DFT results

We ran LDA on SnSeTe (P3m1, No. 156) (+2% isotropic strain within the (0001) plane) and found that its density of states within about 0.2 eV of the Fermi level is 0.527 states/eV per atom and its mean Fermi velocity is 7.781 10⁵ m/s.
We ran GGA-PBE on the cesium lead fluoride Cs2PbF6 (Fm-3m, No. 225) (at the lattice parameters of Cs2GeF6) and found that its static permittivity is 6.1.
When the magnesium zinc oxide MgZn5O6 (P3m1, No. 156) (-1.5% uniaxial deformation along [1-100]) is calculated with PET-MAD-S 1.6 (machine-learned potential), the volume is 11.8 Å³ per atom.
When In4AlAs2Sb3 (R3m, No. 160) is calculated with LDA (remark: doubtful: it includes the strain energy of another functional's geometry), the energy of formation is -0.10 eV per atom.
When Zr2As3NS12 (Pm, No. 6) is calculated with HSE06@PBE, the computed smallest direct gap is 2.095 eV.
When gallium mononitride (+1.5% isotropic strain within the (0001) plane) is calculated with GGA-PBE, the energy relative to the unstrained cell is 6.227 meV/atom and the mean in-plane stress, positive in tension is 5.630 GPa.
When SbGa7PAs7 (Cm, No. 8) is calculated with GGA-PBE, the energy of formation is -0.22 eV per atom.
We ran HSE on GaCrO3 (R3c) and found that its largest spin moment on one atom is 2.934 μB.